Q: What does r2SCAN+U give for BaCoP2O7 (space group P-1)?
A: The magnetization M is 0.0 μB per atom.

Task: estimate the r2SCAN+rVV10 result for Mn<sub>2</sub>Zn<sub>11</sub>Ba<sub>2</sub>As<sub>2</sub>Te<sub>6</sub>Se<sub>6</sub> (space group P-4m2).
Answer: heat of formation -0.8 eV/atom

Task: estimate the r2SCAN+rVV10 result for PbZr3O2 (space group C2/m).
Answer: magnetization M 0.0 μB per atom

Q: What does DFT (r2SCAN) give for the copper scandium oxide Cu<sub>5</sub>ScO<sub>4</sub> (space group Immm)?
A: The crystal density is 5.89 g/cm^3, the formation energy ΔE<sub>cp</sub> relative to the most competing phases is 106 meV per atom and the E<sub>coh</sub> is 4.73 eV/atom.

Task: estimate the DFT (r2SCAN) result for VMgSiO<sub>4</sub> (space group Imma).
Answer: shear elastic modulus 116 GPa and modulus of elasticity 292 GPa

Task: estimate the DFT (r2SCAN) result for intermetallic YFeBe (space group Pnma) (no spin).
Answer: heat of formation 0.3 eV/atom

Q: What does r2SCAN+rVV10 give for Mg2Al2Se5 (space group P-3m1)?
A: The magnetization M is 0.0 μB per atom.

Task: estimate the r2SCAN+rVV10 result for BiSi2O4 (space group R32).
Answer: magnetization M 0.0 μB per atom

Q: What does DFT (r2SCAN) give for intermetallic BaSr<sub>3</sub>Pt<sub>3</sub>Au<sub>2</sub> (space group Cmcm)?
A: The magnetization M is 0.0 μB per atom.

Q: What does r2SCAN+rVV10 give for P<sub>2</sub>S<sub>5</sub> (space group Fdd2)?
A: The crystal density is 2.07 g/cm^3, the formation energy ΔE<sub>cp</sub> relative to the most competing phases is 52 meV per atom and the E<sub>coh</sub> is 3.37 eV/atom.
Experimentally, P2S5 (P-1) has a density of 2.03 g/cm³ (given as relative density).

Q: What does G0W0@r2SCAN, before the exciton give for Hg5W18O54 (space group P31m)?
A: The one-shot GW bandgap before subtracting the exciton binding energy is 2.12 eV.

Task: estimate the DFT (r2SCAN) result for Ba2Bi2OSe4 (space group Pnma).
Answer: heat of formation -1.5 eV/atom

Task: estimate the DFT (r2SCAN) result for intermetallic RbAgSnBi<sub>2</sub> (space group P-3m1).
Answer: crystal density 6.80 g/cm^3, formation energy ΔE<sub>cp</sub> relative to the most competing phases 24 meV per atom, E<sub>coh</sub> 2.48 eV/atom and total DOS at the Fermi energy 0.17 per eV per atom

Q: What does DFT (PBEsol) give for the strontium nickel nitride SrNiN (space group Pnma)?
A: The magnetization M is 0.0 μB per atom.

Q: What does r2SCAN+rVV10 give for CmPS<sub>3</sub> (space group P2<sub>1</sub>/m)?
A: The mean atomic volume is 20 Å3/atom.

Task: estimate the rev-vdW-DF2 result for SbAs (space group R-3m).
Answer: magnetization M 0.0 μB per atom